DFT results

Crystal  Case  Method  Height gained by the hydrogen atom after 84.98 fs [Å]  Height gained by the hydrogen atom after 96.96 fs [Å]
clean Si(100)-p(2×2) buckled-dimer surface after addition of 5.1 HBr per nm²  recoil ejection of H from the surface, 3.932 eV H recoil perpendicular to and away from the surface, site 1.07 Å below the outermost atom, 1 H–Si surface bond, cell area 1.18 nm², 0 K, one run  r2SCAN molecular dynamics  3.52  4.01